Simulation summary

ZnBi2Se4 in R-3m, no. 166, sheet, 2 layers thick by PBE+D3(BJ) → E_vac − E_VBM 5.28 eV
BiSbSeTe2 in R3m, no. 160, sheet, 2 layers thick by DFT (LDA) (remark: doubtful) → E_vac − E_VBM 4.96 eV
Hf2ZrSeS5, neutral Hf antisite on the Zr site (Hf_Zr) in a sheet, 36 atoms per supercell by DFT-PBE → E_vac − E_VBM 6.38 eV
Na3Bi in Fm-3m, (110) surface, 13.4 Å film by DFT-r2SCAN → E_vac − E_VBM 3.52 eV
HfTiO4(010) slab in Pc, no. 7, d_slab = 14.2 Å by vdW-DF-cx → E_vac − E_VBM 7.61 eV
InGa3As3Sb in Cm, (010) surface, 10.4 Å film by WC → E_vac − E_VBM 4.84 eV
In2MoO6(001) slab in P4_2/mnm, no. 136, d_slab = 9.6 Å by DFT-PBE → E_vac − E_VBM 4.84 eV
cubic diamond (C), (111)-oriented surface, H-passivated thin film, t = 12.3 Å by DFT-PBEsol → E_vac − E_VBM 3.51 eV
Si3C(11-20) slab in R3m, no. 160, d_slab = 3.4 Å by DFT-PBEsol → E_vac − E_VBM 4.95 eV
ZrO2 in P42/nmc, (100) surface, 5.3 Å film by HSE06@PBE → E_vac − E_VBM 5.70 eV
Li3PS4 in I-42m, (100) surface, 8.4 Å film by DFT-PBE → E_vac − E_VBM 5.75 eV
Janus SnSSe in P3m1, sheet, 2 layers by DFT (LDA) (remark: doubtful) → E_vac − E_VBM 6.10 eV
portlandite CaH2O2, sheet, 3 layers thick by vdW-DF-cx → E_vac − E_VBM 4.84 eV
α-NaFeO2 in R-3m, (11-20) surface, 7.6 Å film by DFT-r2SCAN (remark: not the ground state) → E_vac − E_VBM 3.37 eV
MgZnO2(11-20) slab in R3m, no. 160, d_slab = 6.5 Å by DFT-PBE → E_vac − E_VBM 5.60 eV
Na2ZnSnO4(010) slab in C2/m, no. 12, d_slab = 6.3 Å by DFT-PBEsol → E_vac − E_VBM 5.06 eV